| crystal | space group | method | remark | maximum zone-center phonon frequency (no LO-TO splitting) [cm-1] |
|---|---|---|---|---|
| iron titanium tantalum oxide FeTi$_{2}$TaO$_{8}$ | Cmmm | r2SCAN+U | without LO-TO splitting | 843 |
| Zn$_{4}$Si$_{8}$O$_{23}$B$_{2}$ | P1 | r2SCAN | without LO-TO splitting | 1420 |
| yttrium silver oxide YAgO$_{2}$ | R-3m | r2SCANh | without LO-TO splitting | 616 |
| CsReO4 | P21/c | PBE0 | without LO-TO splitting | 1031 |
| yttrium magnesium aluminum carbide YMg$_{5}$Al$_{9}$C$_{10}$ | Cm | r2SCANh | without LO-TO splitting | 772 |
| TiSi5O12 | C2 | r2SCAN | without LO-TO splitting | 1202 |
| lithium aluminum tungsten oxide LiAlW$_{2}$O$_{8}$ | Cm | r2SCAN+U | without LO-TO splitting | 1008 |
| lutetium tungsten oxide Lu$_{2}$W$_{2}$O$_{9}$ | Cmce | r2SCANh | without LO-TO splitting | 1018 |
| gallium orthovanadate | P2$_{1}$/c | r2SCAN | without LO-TO splitting | 1048 |
| potassium lithium tin telluride KLiSn$_{2}$Te$_{3}$ | P6$_{3}$/mmc | r2SCANh | without LO-TO splitting | 370 |
| barium tantalum niobium oxide BaTaNbO$_{6}$ | P-3 | r2SCANh | without LO-TO splitting | 802 |
| LN-type zinc metatitanate | - | r2SCANh | without LO-TO splitting | 801 |